Computed values

Task: estimate the GGA-PBE result for a (100) surface slab of TaGa2Al (~8 Å thick, outermost Al replaced by Sn).
Answer: density of states within about 0.2 eV of the Fermi level 0.360 states/eV per atom

Q: What does r²SCAN give for the Cd6S3TeSe2 (10-10) surface [P31m] (thickness t = 6.5 Å)?
A: The ionization potential is 6.04 eV.

Q: What does SevenNet-0 (machine-learned potential) give for Zn2CdGa2GeO8 [Cm]?
A: The shear modulus (Hill average) is 36.02 GPa, the Young's modulus (Hill average) is 99.94 GPa, the highest zone-centre vibration of the computed cell is 666.2 cm⁻¹, the energy of mixing from Cd3Ga2GeO8 and Zn3Ga2GeO8 in the Cm structure is 18.75 meV/atom, the Poisson's ratio (Hill average) is 0.387 and the longitudinal speed of sound in a polycrystal is 5.750 km/s.

Q: What does GGA-PBEsol give for Ti2TaCo6Al3 [Pmm2]?
A: The lattice constant a is 3.353 Å, the lattice constant b is 3.900 Å, the lattice constant c is 11.37 Å, the density is 7.945 g/cm³, the mean distance to the nearest neighbour is 2.470 Å and the mean distance from Ti to its 12 nearest neighbours is 2.596 Å.

Q: What does WC give for Hf2V2GeSi [P4mm]?
A: The density of states within about 0.4 eV of the Fermi level is 0.463 states/eV per atom.

Task: estimate the AM05 result for the point defect Cs_K in KCu4Se3 [P4/mmm] (on 1 of 4 sublattice sites).
Answer: density of states within about 0.4 eV of the Fermi level 0.489 states/eV per atom

Q: What does HSE give for a two-dimensional crystal of WMoTe4 [Pmmn] (number of layers: 2)?
A: The computed band gap is 1.43 eV.

Task: estimate the PW91 result for a two-dimensional crystal of PdNb2S6.
Answer: computed band gap 0.00 eV

Task: estimate the GGA-PBEsol result for the wurtzite AlSb (11-20) surface (thickness t = 8.7 Å).
Answer: electron affinity 3.86 eV
As measured, AlSb (cubic, F-43m) has an electron affinity of 3.6 eV.

Q: What does AM05 give for the wurtzite BP (10-10) surface [P63mc] (thickness t = 11.0 Å)?
A: The electron affinity is 4.46 eV.

Q: What does GGA-PBE give for Li5Cl3Br2 [R-3m]?
A: The mean electron effective mass is 0.44 electron masses.

Q: What does SevenNet-0 (machine-learned potential) give for a sheet of SnSb2S2Te2 [R3m] (1 layer) (remark: doubtful: it includes the strain energy of another functional's geometry)?
A: The formation energy is -0.23 eV per atom.

Q: What does r²SCAN give for the point defect Sr_Ac in AcCl3 [P63/m] (16.7% Sr-doped)?
A: The lattice constant a is 7.718 Å, the lattice constant c is 4.549 Å, the mean distance from the doped site to its 9 nearest neighbours is 3.062 Å and the change in volume per atom is -0.196 %.

Task: estimate the PET-OMAD-S (machine-learned potential) result for V3Ta2NbC6 [P-6].
Answer: shear modulus (Hill average) 111.4 GPa, Young's modulus (Hill average) 292.3 GPa, elastic constant C11 382.6 GPa, elastic constant C12 210.3 GPa, elastic constant C13 145.2 GPa and elastic constant C33 572.4 GPa

Task: estimate the PBEsol+D3(BJ) result for the InGaNSb (11-20) surface [R3m] (thickness t = 9.7 Å).
Answer: density of states within about 0.2 eV of the Fermi level 0.123 states/eV per atom

Q: What does PW91 give for the HfOS (001) surface [P213] (thickness t = 8.5 Å)?
A: The ionization potential is 5.08 eV.

Task: estimate the PW91 result for Ni2Cu3Al5 [Cm] (remark: doubtful: it includes the strain energy of another functional's geometry).
Answer: formation energy -0.35 eV per atom

Task: estimate the LAK result for the (001) surface of rutile HfO2 [P42/mnm] (4.8 Å film).
Answer: electron affinity 2.29 eV
Experiment gives HfO2 (phase not stated) an electron affinity of 2.7 eV.

Q: What does GGA-PBE give for the (11-20) surface of Cd2PCl [P3m1] (4.3 Å film)?
A: The electron affinity is 3.46 eV.

Q: What does r²SCAN give for the WSn2 (0001) surface [P6222] (thickness t = 12.5 Å)?
A: The mean distance to the nearest neighbour is 2.786 Å, the distance between the film's outermost nuclei is 10.28 Å and the shortest distance between two atoms is 2.674 Å.

Q: What does GGA-PBE give for the MgZnSSe (11-20) surface [R3m] (thickness t = 4.0 Å)?
A: The ionization potential is 6.29 eV.

Task: estimate the r2SCAN+rVV10 result for the CuPt-ordered GaAlAs2 (11-20) surface (thickness t = 6.0 Å).
Answer: ionization potential 5.48 eV

Q: What does MS2 give for the (10-10) surface of MnNiTe2 [P-3m1] (10.4 Å film) (remark: doubtful)?
A: The density of states within about 0.2 eV of the Fermi level is 0.358 states/eV per atom, the spin polarisation near the Fermi level is 28.96 % and the largest spin moment on one atom is 3.811 μB.

Q: What does HSE give for the matlockite PbFCl (100) surface (thickness t = 6.1 Å)?
A: The electron affinity is 2.52 eV.